DFT results

Compound  Case  Functional  Remark  Result
formation of BN(C(CH3)(NCH(CH3)2))(CH(CH3)2)* and H* from BHN(C(CH3)(NCH(CH3)2))(CH(CH3)2)* on the (0001) surface of cobalt  -  r2SCAN+rVV10//rev-vdW-DF2  not checked against measurements; its magnetic state may differ from rev-vdW-DF2's  ΔEr (each adsorbed species calculated separately) -0.32 eV
dried amorphous SiO2 surface exposing strained Si sites (free OH density 1.4 nm⁻²)  reaction O-H* + HfCl4 → O-HfCl3* + HCl, slab cell with a surface area of 1.45 nm²  ωB97M-V//r2SCAN+rVV10  not checked against measurements; one patch of a glass that a learned potential made; the slab has a lower form  adsorbed-product state energy with respect to the isolated reactants -0.85 eV; reaction energy from the separated reactants to the separated products -0.41 eV; product desorption energy 0.43 eV
CH2NH(ads) → CHNH(ads) + H(ads) on IrAl(110) with mixed Al/Ir termination  -  RPBE//rev-vdW-DF2  not checked against measurements  ΔEr (each adsorbed species calculated separately) -0.30 eV
the reaction (MeCp)* + O* → cyclo[C(CH2)CHCHCHCH]* + OH* on Rh(111)  -  r2SCAN+rVV10//rev-vdW-DF2  not checked against measurements; the slab's lower magnetic state isn't used  ΔEr (each adsorbed species calculated separately) -0.23 eV
reaction HMe-amd* → Me-amd* + H* on Ni(111)  HMe-amd: N,N'-dimethylacetamidine, Me-amd: N,N'-dimethylacetamidinate  r2SCAN+rVV10//rev-vdW-DF2  not checked against measurements  ΔEr (each adsorbed species calculated separately) -0.46 eV
elementary step SiH3Br* + * → SiH2Br* + H* on W(110)  -  RPBE//rev-vdW-DF2  not checked against measurements  ΔEr (each adsorbed species calculated separately) -0.42 eV
fluorinated m-HfO2(-111), F areal density 18.3 × 10¹⁴ cm⁻²  ligand transfer F* + TiCl4 → Cl* + TiFCl3, which hands Cl to a top Hf atom (originally bonded to 5 F and 3 O; already with 1 Cl in place of as many F), A = 1.31 nm² per surface cell  rev-vdW-DF2//r2SCAN+rVV10  not checked against measurements; the ligand ends on another atom; the starting surface has a lower form; the surface is metastable, as it has a lower form  reaction energy from the separated reactants to the separated products 0.11 eV; desorption energy (E_des) of the gas-phase product 0.01 eV
reaction H2* → 2 H* on Ru(0001) precovered with 1.9 dmbd per nm²  1.59 nm² cell, dmbd: 2,3-dimethylbutadiene  optB88-vdW//rev-vdW-DF2  not checked against measurements; an adsorbed state may be short-lived  ΔEr (each adsorbed species calculated separately) -0.64 eV